First-principles data

[PET-MAD-S 1.6 (machine-learned potential)] B3 BeTe, uniaxial strain ∥ [110]: -2.4%: strain energy Es = 4.097 meV per atom, axial stress under uniaxial loading (tensile positive) = -2.488 GPa
[GFN1-xTB (tight binding)] Ti6C3N2 (C2/m), -2% (010) biaxial strain: strain energy Es = 9.499 meV per atom, mean in-plane stress (negative in compression) = -8.011 GPa
[PET-OMat-S (machine-learned potential)] beta-Li3PO4, -3% [100] uniaxial strain, lateral dimensions fixed: strain energy Es = 3.521 meV per atom, axial stress under uniaxial loading (tensile positive) = -3.916 GPa
[DFT (PBEsol)] Ba3ZrTi2O9 (Amm2), -0.5% (001) biaxial strain: strain energy Es = 0.877 meV per atom, mean in-plane stress (negative in compression) = -1.806 GPa